First-principles data

- CaFeH3 (Pm-3m): GGA-PBEsol min. optical phonon freq. at Γ (imag. as negative) 219.2 cm^-1
- AgAl$_{3}$ (No. 123): r²SCAN min. optical phonon freq. at Γ (imag. as negative) 76.77 cm^-1
- ZrPtSiP (No. 129): MACE-MPA-0 (machine-learned potential) min. optical phonon freq. at Γ (imag. as negative) -71.37 cm^-1
- SnSi$_{5}$C$_{4}$Ge$_{2}$ (No. 146): MACE-MPA-0 (machine-learned potential) min. optical phonon freq. at Γ (imag. as negative) 95.20 cm^-1
- Co$_{2}$PtNiP$_{2}$ (No. 189): SevenNet-l3i5 (machine-learned potential) min. optical phonon freq. at Γ (imag. as negative) -134.1 cm^-1
- Al$_{4}$TeSe$_{2}$S, 2D sheet, +6% in-plane biaxial strain: LDA min. optical phonon freq. at Γ (imag. as negative) 56.86 cm^-1
- Ta$_{2}$WCrN$_{2}$ (No. 99): PET-OMat-S (machine-learned potential) min. optical phonon freq. at Γ (imag. as negative) 104.4 cm^-1
- In2TeSe, sheet, +2% biaxial strain in its plane: PW91 min. optical phonon freq. at Γ (imag. as negative) 30.51 cm^-1
- Sr$_{2}$Zr$_{2}$Sb$_{3}$Cl$_{3}$ (No. 38): PET-OMAD-S (machine-learned potential) min. optical phonon freq. at Γ (imag. as negative) -57.60 cm^-1
- SnO2 (P6222), on the lattice of TiO2: GGA-PBE min. optical phonon freq. at Γ (imag. as negative) -155.0 cm^-1, orientationally averaged electronic relative permittivity ε$_{r}$,∞ 3.136, polarization-averaged long-wavelength refractive index 1.771, birefringence Δn (n$_{e}$ − n$_{o}$) 0.025; vs experiment: unstrained SnO2 (P42/mnm): refractive index 2.1; unstrained SnO2 (cassiterite (rutile), P42/mnm): size of the birefringence 0.097 (at 589 nm); unstrained SnO2 (rutile, P42/mnm): electronic permittivity 4
- KSbHf$_{2}$O$_{6}$ (No. 121): MACE-MPA-0 (machine-learned potential) min. optical phonon freq. at Γ (imag. as negative) -145.6 cm^-1
- rock-salt tin antimonide, ε = +1% along [001], all other strain components zero: LDA min. optical phonon freq. at Γ (imag. as negative) 64.49 cm^-1
- cubic BaSnO3 (Pm-3m), +1% uniaxial strain along [111], other dimensions held: CHGNet 0.3.0 (machine-learned potential) min. optical phonon freq. at Γ (imag. as negative) 70.38 cm^-1
- V$_{4}$CN$_{3}$ (No. 65): MACE-MPA-0 (machine-learned potential) min. optical phonon freq. at Γ (imag. as negative) 21.46 cm^-1
- SnPtS$_{4}$ (No. 10), +0.5% (100) biaxial strain: PBE+D3(BJ) min. optical phonon freq. at Γ (imag. as negative) 100.6 cm^-1
- Ge5Si (Imm2), +1.5% biaxial strain in the (001) plane: GGA-PBEsol min. optical phonon freq. at Γ (imag. as negative) 77.32 cm^-1
- InGaPAs (R3m), -0.75% biaxial strain in the (0001) plane: GFN1-xTB (tight binding) min. optical phonon freq. at Γ (imag. as negative) 33.96 cm^-1
- sodium molybdate (No. 63), lattice parameters set to Na$_{2}$CrO$_{4}$ values: GGA-PBE min. optical phonon freq. at Γ (imag. as negative) 26.48 cm^-1
- RuCo$_{2}$PtSi$_{8}$ (No. 123): SevenNet-l3i5 (machine-learned potential) (remark: doubtful: it relaxed to a cell whose proportions differ from the given one's by over 8%) min. optical phonon freq. at Γ (imag. as negative) 50.48 cm^-1
- Li$_{2}$AgAl (No. 216), lattice parameters set to Li$_{2}$AgSn values: PET-OMat-S (machine-learned potential) min. optical phonon freq. at Γ (imag. as negative) 121.1 cm^-1
- Nb$_{2}$SiN (No. 123): GGA-PBE min. optical phonon freq. at Γ (imag. as negative) -166.0 cm^-1
- RuNiSi2 (P4/mmm): r²SCAN min. optical phonon freq. at Γ (imag. as negative) 123.5 cm^-1
- niobium oxide diiodide (No. 5), ε = -3% along [001], all other strain components zero: PBE+D3(BJ) min. optical phonon freq. at Γ (imag. as negative) 52.72 cm^-1
- TiTaAl$_{6}$ (No. 123): GGA-PBE min. optical phonon freq. at Γ (imag. as negative) 135.9 cm^-1
- sodium hydride (No. 225), +1% (001) biaxial strain: PET-OMat-S (machine-learned potential) min. optical phonon freq. at Γ (imag. as negative) 444.6 cm^-1
- Ba$_{2}$SrSn$_{3}$O$_{9}$ (No. 65): MACE-MPA-0 (machine-learned potential) min. optical phonon freq. at Γ (imag. as negative) 45.62 cm^-1
- zinc chloride (No. 166): LDA min. optical phonon freq. at Γ (imag. as negative) 144.7 cm^-1
- PbFe$_{2}$SnO$_{6}$ (No. 146): GGA-PBE min. optical phonon freq. at Γ (imag. as negative) 87.52 cm^-1
- LiCAF (No. 149): PET-MAD-S 1.6 (machine-learned potential) min. optical phonon freq. at Γ (imag. as negative) 134.3 cm^-1
- HgZnTe$_{2}$ (No. 115): LDA min. optical phonon freq. at Γ (imag. as negative) 26.31 cm^-1
- Cd$_{2}$Zn$_{2}$S$_{3}$Se (No. 156): GGA-PBEsol min. optical phonon freq. at Γ (imag. as negative) 32.19 cm^-1
- rock-salt lanthanum monosulfide (No. 225), +1% (001) biaxial strain: GGA-PBE min. optical phonon freq. at Γ (imag. as negative) 239.0 cm^-1